{"formula": "InTe8V4", "sg": "F-43m", "xc": "r2SCAN+rVV10", "Bader partial charge averaged over In sites [e]": 0.76, "Bader partial charge averaged over V sites [e]": 1.16, "Bader partial charge averaged over Te sites [e]": -0.68}
{"formula": "Heusler LuPd2Sn", "xc": "r²SCAN", "Bader partial charge averaged over Lu sites [e]": 1.68, "Bader partial charge averaged over Pd sites [e]": -0.88, "Bader partial charge averaged over Sn sites [e]": 0.08}